Simulation summary

Formula & Symmetry & Functional & Remark & E − E_fcc [meV per atom] \\
\hline
hcp gold & - & HSE12s & doubtful: it includes the strain energy of another functional's geometry & 12.76 \\
platinum & P63/mmc & rSCAN & doubtful: it includes the strain energy of another functional's geometry & 30.64 \\